Computed values

Hf2CdN [Cmcm] was studied in AM05, where its electronic density of states near the Fermi level (within about 0.2 eV) equals 0.433 states/eV per atom.
Zr3HfZn4 [P4/mmm] was studied in PBEsol, where its electronic density of states near the Fermi level (within about 0.2 eV) equals 0.269 states/eV per atom, its arithmetic mean of the Voigt and Reuss shear moduli equals 51.47 GPa, its VRH Young's modulus equals 135.2 GPa, its elastic constant C11 equals 156.7 GPa, its elastic constant C12 equals 101.1 GPa and its elastic constant C13 equals 103.9 GPa.
Sr2PdZn [R3m] was studied in PBEsol, where its electronic density of states near the Fermi level (within about 0.2 eV) equals 0.611 states/eV per atom, its arithmetic mean of the Voigt and Reuss shear moduli equals 10.19 GPa, its VRH Young's modulus equals 27.02 GPa, its elastic constant C11 equals 58.29 GPa, its elastic constant C12 equals 31.76 GPa and its elastic constant C13 equals 11.83 GPa.
Li2Ga [Cmcm] (uniaxial strain ε = +1% along [010]) was studied in LDA (VWN), where its electronic density of states near the Fermi level (within about 0.2 eV) equals 0.239 states/eV per atom.
Within PBEsol, FeGa2Al6 [P-62m] is found to have an electronic density of states near the Fermi level (within about 0.2 eV) of 0.292 states/eV per atom, a spin polarization near the Fermi level of 8.01 %, an arithmetic mean of the Voigt and Reuss shear moduli of 47.70 GPa, a VRH Young's modulus of 121.8 GPa, an elastic constant C11 of 180.7 GPa and an elastic constant C12 of 62.31 GPa.
Within HSE06, Sr2PtPd3 [R-3m] ((10-10) plane strained biaxially by +1.6%, remaining dimensions unchanged) is found to have an electronic density of states near the Fermi level (within about 0.2 eV) of 0.301 states/eV per atom, an E_strain of 6.650 meV/atom and a mean biaxial stress (tension positive) of 3.135 GPa.
Within LAK, TiRuAu2 [P4/mmm] is found to have an electronic density of states near the Fermi level (within about 0.2 eV) of 0.458 states/eV per atom and an average vF of 2.354 10⁵ m/s.
Sc3VRu4 [P4/mmm] was studied in SOGGA, where its electronic density of states near the Fermi level (within about 0.2 eV) equals 0.523 states/eV per atom.
Au3Ag [Pmm2] (under an applied pressure of 3 GPa) was studied in r2SCAN-L, where its electronic density of states near the Fermi level (within about 0.2 eV) equals 0.318 states/eV per atom and its average vF equals 10.93 10⁵ m/s.
Within PBEsol, HfAg [Pmma] is found to have an electronic density of states near the Fermi level (within about 0.2 eV) of 0.964 states/eV per atom, an average vF of 3.501 10⁵ m/s, an arithmetic mean of the Voigt and Reuss shear moduli of 35.00 GPa, a VRH Young's modulus of 96.08 GPa, an isotropically averaged Drude plasma energy of 4.836 eV and a direction-averaged ρλ of 9.647 10⁻¹⁶ Ω m².
Within PBEsol, BaNiSnGe2 [I4mm] is found to have an electronic density of states near the Fermi level (within about 0.2 eV) of 0.392 states/eV per atom, an arithmetic mean of the Voigt and Reuss shear moduli of 41.22 GPa, a VRH Young's modulus of 104.4 GPa, an elastic constant C11 of 121.5 GPa, an elastic constant C12 of 53.33 GPa and an elastic constant C13 of 50.13 GPa.
TiVRu2Si4 [P4/mmm] was studied in r2SCAN (remark: doubtful: the cells may be in different spin or electronic states, so their differences needn't come from the stated change), where its electronic density of states near the Fermi level (within about 0.2 eV) equals 0.559 states/eV per atom.
Within LDA, MoTaC2 [P3m1] is found to have an electronic density of states near the Fermi level (within about 0.2 eV) of 0.442 states/eV per atom.
Within HSE06, Si5CGe4 [R3m] (uniaxial strain ε = -3% along [0001]) is found to have an electronic density of states near the Fermi level (within about 0.2 eV) of 0.034 states/eV per atom, an E_strain of 11.59 meV/atom and an applied uniaxial stress (σ > 0 for tension) of -6.480 GPa.
Lu2ZnSb [Amm2] was studied in HSE06, where its electronic density of states near the Fermi level (within about 0.2 eV) equals 0.447 states/eV per atom and its average vF equals 4.963 10⁵ m/s.
TaNb3AsBi3 [Pmm2] was studied in rev-vdW-DF2, where its electronic density of states near the Fermi level (within about 0.2 eV) equals 0.294 states/eV per atom.
AuAgPb4 [P4/mmm] was studied in r2SCAN, where its electronic density of states near the Fermi level (within about 0.2 eV) equals 0.578 states/eV per atom.
LaPt4Al3 [R-3m] (+1.5% (11-20) biaxial strain) was studied in r2SCAN, where its electronic density of states near the Fermi level (within about 0.2 eV) equals 0.250 states/eV per atom, its E_strain equals 5.192 meV/atom and its mean biaxial stress (tension positive) equals 3.088 GPa.
Ba2IrZnO6 [Fm-3m] (-1% biaxial strain in the (001) plane) was studied in vdW-DF-cx (remark: not the ground state), where its electronic density of states near the Fermi level (within about 0.2 eV) equals 0.438 states/eV per atom, its spin polarization near the Fermi level equals 27.71 % and its largest single-site spin moment (m_max) equals 1.201 μ_B.
Within r2SCAN, Ru2GaGe [Fm-3m] is found to have an electronic density of states near the Fermi level (within about 0.2 eV) of 0.510 states/eV per atom and an average vF of 5.421 10⁵ m/s.
Hf3Te2 [I4/mmm] (+1.5% uniaxial strain along [100]) was studied in LDA, where its electronic density of states near the Fermi level (within about 0.2 eV) equals 0.518 states/eV per atom, its E_strain equals 1.443 meV/atom and its applied uniaxial stress (σ > 0 for tension) equals 1.445 GPa.
SnGe5C2 [R3m] (-1.5% (0001) biaxial strain) was studied in r2SCAN, where its electronic density of states near the Fermi level (within about 0.2 eV) equals 0.060 states/eV per atom, its E_strain equals 5.122 meV/atom and its mean biaxial stress (tension positive) equals -3.020 GPa.
Al2HfN2 [R-3m] (cell parameters taken from Sc2HfN2) was studied in BEEF-vdW, where its electronic density of states near the Fermi level (within about 0.2 eV) equals 0.319 states/eV per atom.
Co2CuAl [I4/mmm] was studied in LAK, where its electronic density of states near the Fermi level (within about 0.2 eV) equals 1.008 states/eV per atom, its average vF equals 2.803 10⁵ m/s, its spin polarization near the Fermi level equals -68.12 % and its largest single-site spin moment (m_max) equals 1.735 μ_B.